Calculated properties

- W(CH3C(CH2)(CH3)N)((CH3)3CN)(N(CH3)2)2 adsorbed on Si-terminated tetragonal WSi2(112): rev-vdW-DF2 nearest-neighbor distance from adsorbate W to surface W 2.69 Å, shortest adsorbate-to-substrate W–Si bond distance 2.78 Å, shortest adsorbate-to-substrate C–Si bond distance 1.93 Å, shortest adsorbate-to-substrate N–Si bond distance 1.75 Å, length of the longest C-C bond within the adsorbed species 1.56 Å, maximum W–N bond distance in the adsorbate 2.50 Å